Computed values

Calculations on Y-124 (Y-124) with r2SCAN meta-GGA yield a resistivity times mean free path along worst axis of 703 ×10⁻¹⁶ Ω m².

With r²SCAN+U, we obtain for Y₃VO₅(OH)₃ in P2₁/m a mean Bader basin volume (Y) of 12.3 Å³, a mean Bader basin volume (V) of 7.6 Å³, a mean Bader basin volume (O) of 14.0 Å³ and a mean Bader basin volume (H) of 2.1 Å³.

Calculations on ZrGeSe₃S in Cmc2₁ with r²SCAN+rVV10 yield an electrons per atom (filled shells, S 3p) of 4.3 and a band centre from the valence band top (filled shells, S 3p) of -3.95 eV.

With r2SCAN meta-GGA, we obtain for MnScGaS₄ in Pnma a mean electron effective mass of 0.99 electron masses.

Calculations on FePd₂Ag in R3m with r2SCAN meta-GGA yield an interband ε2 (3 eV) of 13 and an interband ε2 (5 eV) of 4.9.

Calculations on Ba₆Bi₂NS in Fm-3m with r²SCAN+rVV10 yield a states at the Fermi level per eV per atom of its element (Ba 5d) of 0.70, a states at the Fermi level per eV per atom of its element (Bi 6s) of 0.025, a states at the Fermi level per eV per atom of its element (Bi 6p) of 0.044, a states at the Fermi level per eV per atom of its element (N 2p) of 0.023 and a states at the Fermi level per eV per atom of its element (S 3p) of 0.013.

Calculations on YbMn₂SbO₆ in P2₁/c with r²SCAN+U yield a net magnetic moment of 0.0 μB per atom.

With r2SCAN meta-GGA, we obtain for Al₁₁O₁₅N in P1 an electron mass (at 30° from the normal to the bc plane) of 0.39 m_e, an electron mass (at 48° from c) of 0.41 m_e and an electron mass (at 40° from b) of 0.41 m_e.

Calculations on Rb₂Pu₃O₈(TeO₃)₂ in P-1 with r2SCAN meta-GGA yield a nearest neighbours (Pu–O) of 1.77 Å, a nearest neighbours (Te–O) of 1.86 Å and a nearest neighbours (Rb–O) of 2.89 Å.

With r²SCAN+rVV10, we obtain for SrYAgSe₃ in P2₁/m an energy above hull of 0.0 meV/atom, a cohesive energy of 4.69 eV/atom and a density of 5.56 g/cm³.

Calculations on K₄Ge(P₂S₆)₂ in C2/c with r²SCAN+rVV10 shifted to the HSE06 gap yield a refractive index at 589 nm (along b) of 2.14, a refractive index at 589 nm (perpendicular to the bc plane) of 2.27 and a refractive index at 589 nm (along c) of 2.37.

Calculations on Mn3Ti3Sn2O16 in Cm with r²SCAN+U yield a bulk modulus of 138 GPa.

Calculations on Sc4RuGa3 in Pmm2 with r2SCAN meta-GGA yield a states at the Fermi level of 0.66 per eV per atom.

Calculations on Eu₅V₃O₇S₆ in Pmmn with r2SCAN meta-GGA yield a mean interband ε2 from 800 to 2500 nm of 3.3.

Calculations on La₃Co₄Si₄ in I-43m with r2SCAN meta-GGA yield a log moment slope with log volume of 2.79 and a hydrostatic bulk modulus of 104 GPa.

Calculations on Sr₂LaMg₂In₂ in R-3m with r2SCAN meta-GGA yield a magnetisation of 0.024 T and a spin polarisation at Fermi level of -21 %.

Calculations on Y₂CuO₄ in I4/mmm with r2SCAN meta-GGA yield a shear modulus of 68.9 GPa, a Young's modulus of 181 GPa, a Poisson ratio of 0.31, a density of 5.90 g/cm³, a hydrostatic bulk modulus of 157 GPa and a universal anisotropy index of 2.8.

With r2SCAN meta-GGA, we obtain for Sc₂WC₃ in Pbam a mean Bader charge (Sc) of 1.67 e, a mean Bader charge (W) of 1.33 e and a mean Bader charge (C) of -1.55 e.

With r2SCAN meta-GGA, we obtain for La4Ru2Zn in R-3m a quadrupole coupling size (Zn) of 30.0 MHz and a highest NQR line (Zn) of 9.01 MHz.

Calculations on Hf₄InC₂P in P-6m2 with r2SCAN meta-GGA yield a mean interband ε2 from 800 to 2500 nm of 16.

Calculations on C₈H₂₄FeN₂Se₁₀Sn₄ in I-4 with r²SCAN+rVV10 yield a site moments (Fe) of 3.35 μB.

With r2SCAN meta-GGA, we obtain for Sr2Zn5Sn3 in Ibam a states at Fermi level with spin-orbit coupling of 0.28 per eV per atom.

Calculations on Ba₃Ga₂Ge₃ in Cmcm with r2SCAN meta-GGA yield a colour CIELAB (L*) of 75, a colour CIELAB (a*) of -1, a colour CIELAB (b*) of -3 and a colour CIELAB (C*) of 3.

With r2SCAN meta-GGA, we obtain for Na₄Pu₃SbS₈ in R-3m a distance to the next valence band of its spin of 0.00 eV and a distance to the valence top of the other spin of 0.86 eV.

Calculations on Ca₂GeP₂ in Cmc2₁ with r²SCAN shifted to the HSE06 gap yield a computed onset above band gap of 0.40 eV, an onset of direct absorption at 10 per μm of 1.90 eV, a direct absorption at 589 nm of 22 per μm and an efficiency of an ideal solar cell 0.5 μm thick by direct absorption of 15.6 %.

With r2SCAN meta-GGA, we obtain for ZrNbPd in P4/nmm a nearest neighbours (Zr–Pd) of 2.77 Å and a nearest neighbours (Nb–Nb) of 2.78 Å.

With r2SCAN meta-GGA, we obtain for ScFe₄P₁₂ in Im-3 a states at the Fermi level of 0.37 per eV per atom.

Calculations on Cs₃AcTa₂O₈ in P-3m1 with HSE06 hybrid DFT yield a computed least direct gap of 5.84 eV, a computed band gap with spin-orbit coupling of 5.79 eV and a computed least direct gap with spin-orbit coupling of 5.82 eV.

Calculations on MgAuZn in P6₃/mmc with r2SCAN meta-GGA yield a volume of 17 Å³ per atom.

With r2SCAN meta-GGA, we obtain for Mg4Pt2InGe in P-6m2 a states at Fermi level with spin-orbit coupling of 0.16 per eV per atom.

With r²SCAN+U, we obtain for CoFe₃(PO₄)₄ in Pm a nearest neighbours (P–O) of 1.51 Å, a nearest neighbours (Co–O) of 1.86 Å and a nearest neighbours (Fe–O) of 1.91 Å.

Calculations on Na₃Gd(PO₄)₂ in P-1 with r2SCAN meta-GGA yield an energy above hull of 0.0 meV/atom, a cohesive energy of 5.39 eV/atom and a density of 4.08 g/cm³.